Computed values

| Compound | Case | Theory | Remark | Quadrupole coupling C_Q of ¹¹⁵In [MHz] |
|---|---|---|---|---|
| low-density amorphous InGaZnO4 (5.24 g/cm³) | In atom (bonded to 6 O at 2.09 to 2.24 Å), quenched structure 6, no defects | LAK on r2SCAN geometries | such values missed their lab check, which had only other elements; a learned potential made the glass | 143 |